Computed values

- SnSTe (P6₃mc): SCAN+rVV10 average volume per atom 27.1 Å³/atom
- InGa3P3As (R3m), -1.5% biaxial strain in the (0001) plane: CHGNet 0.3.0+D3(BJ) (machine-learned potential) average volume per atom 21.6 Å³/atom
- Zn₅Zr (P2/m): r²SCAN average volume per atom 15.6 Å³/atom
- AlCoRuHf (F4̄3m): PBEsol average volume per atom 14.1 Å³/atom
- RhIrW₂ (P4/mmm): revTPSS average volume per atom 14.5 Å³/atom
- La₆AsP₃ (Cm): r2SCAN+D3(BJ)-ATM average volume per atom 32.3 Å³/atom
- Zn₄Hg₂SeTe₅ (P3m1): MACE-MPA-0 (machine-learned potential) average volume per atom 31.1 Å³/atom
- Be₂LiNaSb₂ (P3̄m1), uniaxial [112̄0] strain of +2.4%: HSE06 average volume per atom 20.1 Å³/atom
- InAgZr₆ (Pm3̄): SCAN+rVV10 average volume per atom 21.5 Å³/atom
- Ti₄SiC₂As (P6̄m2): r²SCAN average volume per atom 13.1 Å³/atom
- CrW₃ (Fm3̄m): HSE06 average volume per atom 14.8 Å³/atom
- Pt8Pd3Au (C2/m): EAM (force field) average volume per atom 15.1 Å³/atom